Simulation summary

## the aqueous half-reaction [TiF(OH)3(H2O)2] + e⁻ ⇌ [TiF(OH)3(H2O)2]⁻
PBE0-D3(BJ)/SMD//B3LYP-D4 with 12 explicit outer waters results
remark: the method's mean absolute error on like measurements is 0.19 V
standard half-cell reduction potential versus SHE: -0.73 V

## aqueous reduction [PtCl(OH)3(H2O)2] + 2 e⁻ → [PtCl(OH)3]²⁻ + 2 H2O
PBE0-D3(BJ)/SMD//B3LYP-D4 with no outer waters and a literature proton hydration energy results
remark: the same calculation in ωB97M-V/SMD missed its lab check; the method's mean absolute error on like measurements is 0.38 V
standard half-cell reduction potential versus SHE: 0.47 V

## the aqueous half-reaction [Ti(NH3)(H2O)6]⁴⁺ + e⁻ ⇌ [Ti(NH3)(H2O)5]³⁺ + H2O
ωB97M-V/SMD//B3LYP-D4 with 12 explicit outer waters results
remark: the method's mean absolute error on like measurements is 0.19 V
standard half-cell reduction potential versus SHE: 1.20 V

## 2-electron reduction of aqueous [Sn(HPO4)(OH)3(H2O)2]⁻ to [Sn(HPO4)(OH)(H2O)]⁻ with uptake of 2 H⁺ and loss of 3 H2O, ligand, in any protonation state: phosphate
PBE0-D3(BJ)/SMD//B3LYP-D4 with no outer waters results
remark: the same calculation in ωB97M-V/SMD missed its lab check; the method's mean absolute error on like measurements is 0.38 V
standard half-cell reduction potential versus SHE: 0.39 V

## the aqueous half-reaction [TiF5(OH)]²⁻ + H⁺ + e⁻ ⇌ [TiF5(H2O)]²⁻
LC-ωPBE-D3(BJ)/SMD//B3LYP-D4 with no outer waters results
remark: the same calculation in ωB97M-V/SMD missed its lab check; the method's mean absolute error on like measurements is 0.44 V
standard half-cell reduction potential versus SHE: -0.39 V

## [TiCl3(OH)(H2O)2]/[TiCl3(OH)(H2O)2]⁻ half-cell couple (aq)
r2SCAN-D4/SMD//B3LYP-D4 with 12 explicit outer waters results
remark: the method's mean absolute error on like measurements is 0.30 V
standard half-cell reduction potential versus SHE: -0.40 V

## cathodic half-reaction [TiCl(OH)4]⁻ + H2O + H⁺ + e⁻ → [TiCl(OH)3(H2O)2]⁻ in aqueous medium
PBE0-D3(BJ)/SMD//B3LYP-D4 with no outer waters results
remark: the same calculation in ωB97M-V/SMD missed its lab check; the method's mean absolute error on like measurements is 0.38 V
standard half-cell reduction potential versus SHE: -0.75 V

## the aqueous half-reaction [WO2F2(H2O)2] + e⁻ ⇌ [WOF2(OH)2]⁻ + H2O
r2SCAN-D4/SMD//B3LYP-D4 with 12 explicit outer waters results
remark: the method's mean absolute error on like measurements is 0.30 V
standard half-cell reduction potential versus SHE: -0.99 V

## aqueous redox couple [WOF3(OH)(H2O)]⁻/[WF3(OH)2(H2O)]⁻, written as [WOF3(OH)(H2O)]⁻ + H⁺ + e⁻ ⇌ [WF3(OH)2(H2O)]⁻
ωB97M-V/SMD//B3LYP-D4 with 12 explicit outer waters results
remark: the method's mean absolute error on like measurements is 0.19 V; a species may have a lower form
standard half-cell reduction potential versus SHE: -0.78 V